First-principles data

ωB97X-D3(BJ) gives gaseous CrO2H(NMe2) (name: (dimethylamido)hydridodioxochromium) a distance from the chromium centre to a ligand oxygen atom of 1.552 Å, a distance from the chromium centre to a ligand hydrogen atom of 1.555 Å, a Cr–N distance of 1.759 Å, a ∠H–Cr–N of 101 deg, a ∠H–Cr–O of 103 deg and a ∠N–Cr–O of 115 deg.